crystal & space group & system & method & remark & result \\
\hline
triclinic Al₂Ga₂N₃As & P1, no. 1 & Ge substitutional on As (Ge_{As}) (next to 1 Al and 3 Ga), 1 in 4 & GGA-PBEsol & - & density of states N(E) averaged over approximately EF ± 0.4 eV 0.056 states/eV per atom \\
2H-CuAlO2 & P63/mmc & Zr substituting for Cu, 1 in 8 & optB88-vdW & doubtful: it includes the strain energy of another functional's geometry & substitution energy E_sub 0.04 eV \\
Ti6Al2C & Fm-3m & - & r²SCAN & - & density of states N(E) averaged over approximately EF ± 0.2 eV 1.006 states/eV per atom; degree of spin polarisation around EF -55.07 %; highest spin magnetic moment among all atomic sites 0.267 Bohr magnetons \\
cubic Rh₃MgB & Pm3̄m, no. 221 & - & mBEEF & - & density of states N(E) averaged over approximately EF ± 0.4 eV 0.690 states/eV per atom \\
TiNbW4N6 & Pmm2 & C substituting for N (site 1 of 4), 1 in 12 & r²SCAN & - & density of states N(E) averaged over approximately EF ± 0.4 eV 0.370 states/eV per atom \\
rhombohedral GdKS₂(112̄0) slab & R3̄m, no. 166 & 8.1 Å film & HSE & - & highest spin magnetic moment among all atomic sites 6.878 Bohr magnetons \\
Ag2In2STe2Se & C2 & - & GGA-PBEsol & - & heat of formation -0.29 eV atom⁻¹ \\
Pd6SnTe2 & Cm & Ga substituting for Sn, 1 in 4 & GGA-PBEsol & - & substitution energy E_sub 0.08 eV \\
tetragonal Zn₉CuRu₂ & P4/mmm, no. 123 & neutral antisite Zn on the Cu sublattice (Zn_{Cu}), 48-atom cell, from the pure elements & GGA-PBEsol & - & formation energy E_f 0.20 eV \\
orthorhombic CaSr₂NAs & Imma, no. 74 & Bi substitutional on As (Bi_{As}), 1 in 8 & SevenNet-l3i5+D3(BJ) (machine-learned potential) & - & substitution energy E_sub 0.38 eV \\
tetragonal Al₂Ni₂Co(001) slab & I4/mmm, no. 139 & 14.4 Å film & HSE & - & calculated bandgap 0.00 eV \\
monoclinic RhCuLi₂O₄ & P2/m, no. 10 & neutral antisite Li on the Rh sublattice (Li_{Rh}), 32-atom cell & r²SCAN & doubtful: the cells may be in different spin or electronic states, so their differences needn't come from the stated change & density of states N(E) averaged over approximately EF ± 0.4 eV 0.276 states/eV per atom; degree of spin polarisation around EF -66.62 % \\
monoclinic Sc₄YGd₃O₁₂ & Pm, no. 6 & - & GGA-PBEsol & - & bulk modulus B0 175 GPa \\
In4NP2As & Pmm2 & neutral In vacancy (next to 2 As and 2 P), 32-atom cell & GGA-PBEsol & - & density of states N(E) averaged over approximately EF ± 0.4 eV 0.287 states/eV per atom \\
PbTi2O5 & Pmmn & (100) surface, 9.3 Å film & HSE & - & conduction band minimum below the vacuum level 2.12 eV \\
Sc4Ag2MgCu & Amm2 & - & r²SCAN & - & mean atomic volume 19.9 Å^3/atom \\
tetragonal RuNb₄Ta₅(110) slab & P4/mmm, no. 123 & 9.1 Å film & HSE & doubtful: it includes the strain energy of another functional's geometry & E_surf 2.50 J m⁻² \\
monoclinic NiRhGe₄ & C2/m, no. 12 & - & GGA-PBEsol & - & density of states N(E) averaged over approximately EF ± 0.4 eV 0.380 states/eV per atom \\
tetragonal InIr₂Mg & P4/mmm, no. 123 & neutral In monovacancy (V_{In}), 32-atom cell & v2-sregTM & - & density of states N(E) averaged over approximately EF ± 0.4 eV 0.532 states/eV per atom \\
trigonal SnIn₆Ba₂(101̄0) slab & P3̄m1, no. 164 & 11.7 Å film & r2SCAN+SOC & - & calculated bandgap 0.00 eV \\
CdZnS2 & Pmc21 & (010) surface, 13.8 Å film & r2SCAN+D3(BJ) & - & E_surf 0.61 J m⁻² \\
Cs3Rb2AuBiSb & R3m & - & HSE & - & mean atomic volume 45.1 Å^3/atom \\
monoclinic GaFe₅ & C2/m, no. 12 & Zn substitutional on Ga (Zn_{Ga}), 1 in 4 & GGA-PBEsol & - & substitution energy E_sub 0.60 eV \\
zincblende InN & - & P substitutional on In (P_{In}), 1 in 16 & r2SCAN+D4 & doubtful & substitution energy E_sub 0.23 eV \\
orthorhombic InTi₃Mg₂ & Amm2, no. 38 & - & GGA-PBEsol & - & density of states N(E) averaged over approximately EF ± 0.4 eV 1.044 states/eV per atom; excess enthalpy over a mechanical mixture of Amm2 Ti₅In and Amm2 Mg₅In 144.1 meV per atom \\
SrPdNiGa5 & Imm2 & (100) surface, 10.0 Å film & HSE & doubtful: it includes the strain energy of another functional's geometry & E_surf 1.05 J m⁻² \\
triclinic HgIn₇P₄As₄ & P1, no. 1 & middle pair & r²SCAN & - & a 8.410 Å; b lattice parameter 8.434 Å; c-axis lattice parameter 12.87 Å; shortest Hg–Hg distance 5.955 Å \\
rhombohedral Ga₂InLa₄(101̄1) slab & R3̄m, no. 166 & 4.5 Å film & r²SCAN & - & density of states N(E) averaged over approximately EF ± 0.2 eV 1.147 states/eV per atom \\
monoclinic Zn₂Ni₆Pt & C2/m, no. 12 & - & HSE & - & magnetic moment 0.49 μB per atom \\
AlRu₂Ce₂ & - & (010) thin film, about 10 Å thick & HSE12s & - & density of states N(E) averaged over approximately EF ± 0.2 eV 0.844 states/eV per atom \\
TlAsSe3 & P21 & (100) surface, 19.1 Å film & BEEF-vdW & doubtful: it includes the strain energy of another functional's geometry & E_surf 0.27 J m⁻² \\
tetragonal Sr₃GeO₅ & I4/mcm, no. 140 & In substitutional on Ge (In_{Ge}), 1 in 4 & HSE & - & substitution energy E_sub 4.63 eV \\